Calculated properties

## fluorinated monoclinic HfO2(-111), with 18.3 F per nm², reaction Hf(CO)2* + 4 F* → Hf vacancy + HfF4(CO)2(g) at a top Hf atom (originally bonded to 6 F; already out on the surface, 6.3 Å from its lattice site), in a rebuilt form of the surface, 1.31 nm² cell
rev-vdW-DF2//r²SCAN+rVV10 results
remark: not checked against measurements; the surface has many rebuilt forms, and lower ones may exist; the surface is metastable, as it has a lower form
desorption energy of the etch product: 2.24 eV